Calculated properties

r2SCAN meta-GGA gives Pd6AuZn (P4/mmm) a shortest Pd–Pd distance of 2.71 Å, a distance between the nearest palladium and zinc atoms of 2.71 Å and a distance between the nearest palladium and gold atoms of 2.79 Å.
r2SCAN meta-GGA predicts that Ca3Al2Si3O12 (Ia-3d, #230) has an electron effective mass m* of 0.64 m_e.
r2SCAN meta-GGA gives yttrium monosilicide (Pnma, #62) a shortest Si–Si distance of 2.48 Å and a distance between the nearest yttrium and silicon atoms of 2.95 Å.
r2SCAN meta-GGA gives Ca2Pd3Cu (R-3m, #166) a partial DOS of Ca 3d states at EF per eV and Ca atom of 0.28, a partial DOS of Pd 4d states at EF per eV and Pd atom of 0.17 and a partial DOS of Cu 3d states at EF per eV and Cu atom of 0.11.
r2SCAN+U predicts that Ra3Fe2O6 (I4/mmm) has a valence-band separation Ev1 − Ev2 within the VBM spin channel of 0.00 eV.
r2SCAN meta-GGA gives LiPaO3 (Pnma) a formation energy from the elements of -3.36 eV per atom.
r2SCAN meta-GGA gives Li2CaPuF8 (I-4) a net magnetization of 0.32 T.
r2SCAN meta-GGA gives KBeTiS3 (Cmcm, #63) a plasma frequency ωp of 0.31 eV, a r.m.s. Fermi speed of 1.00 ×10⁵ m/s, a product of electrical resistivity ρ and carrier mean free path λ of 600 ×10⁻¹⁶ Ω m², a lowest free-carrier plasma energy of 0.08 eV, a largest intraband plasma frequency of 0.47 eV and a product of resistivity and electron mean free path along the most favourable axis of 283 ×10⁻¹⁶ Ω m².
r2SCAN meta-GGA predicts that SrGeP2 (C2/c) has an electron DOS effective mass of 0.95 m_e, a conduction-band effective DOS at 300 K of 2.3e+19 cm^-3, an energy separation between the two lowest conduction bands of 0.00 eV, a hole eff. mass of 1.6 m_e, a hole density-of-states effective mass of 3.4 m_e and a 300 K effective density of valence-band states NV of 1.6e+20 cm^-3.
r2SCAN+rVV10 gives orthorhombic rhenium hexafluoride an average QTAIM atomic volume of Re of 8.8 Å3 and an average QTAIM atomic volume of F of 14.1 Å3.
r2SCAN meta-GGA predicts that MnNi4Ir (Cmmm, #65) has a (ρλ)_max (worst transport axis) of 13.0 ×10⁻¹⁶ Ω m² and a transport spin polarization of 46 %.
r2SCAN shifted to the HSE06 gap predicts that CaLaMgAl2Si3O12(OH) (P21/m) has a refractive index at 589 nm for light polarized almost perpendicular to the bc plane of 1.69, a refractive index nb at 589 nm of 1.69 and a refractive index (589 nm, 6° from c) of 1.71.
r2SCAN meta-GGA predicts that Ni3Rh2Ir2 (C2/m) has a (ρλ)_max (worst transport axis) of 10.2 ×10⁻¹⁶ Ω m² and a transport spin polarization of -28 %.
r2SCAN meta-GGA predicts that MoMnGaC (P-6m2) has a largest on-site spin moment (sphere-integrated) of 2.45 μB, a mean spin splitting ⟨ΔEs⟩ of the filled bands (topmost 1 eV) of 0.042 eV, a mean spin splitting ⟨ΔEs⟩ of the empty bands (lowest 1 eV) of 0.029 eV and a maximum spin polarisation of the current of 0.0 %.
r2SCAN shifted to the HSE06 gap gives Na3In3RhO8 (R-3m, #166) a long-wavelength index of refraction of 2.02, an electronic dielectric constant of 4.09, an optical constant n at 589 nm of 2.15, a birefringence Δn at long wavelengths of 0.195, a birefringence Δn at 589 nm of 0.035 and a direct absorption onset at α = 1 μm⁻¹ of 1.74 eV.
r2SCAN meta-GGA gives Ca3O2(SO4) (Cmc21, #36) an energy above the convex hull of 124 meV per atom, a cohesive energy (E_coh) of 5.22 eV per atom and a ρ of 2.83 g/cc.